Calculations on bromine substituting for phosphorus in Ga3AlP4 in P-43m (alloy with an ordered atomic arrangement) with r2SCAN yield a closest bromine–aluminum distance, charge state +2 of 2.59 Å, an off-centre displacement of the Br atom at charge +2 of 0.03 Å, a closest bromine–aluminum distance, charge state +1 of 2.53 Å, an off-centre displacement of the Br atom at charge +1 of 0.05 Å, a closest bromine–aluminum distance, charge state 0 of 2.46 Å and an off-centre displacement of the Br atom at charge 0 of 0.06 Å. With r2SCAN, we obtain for bromine substituting for oxygen in YAG (Y3Al5O12) in Ia-3d (remark: this charge state isn't settled) a closest bromine–aluminum distance, charge state 0 of 2.29 Å and an off-centre displacement of the Br atom at charge 0 of 0.30 Å.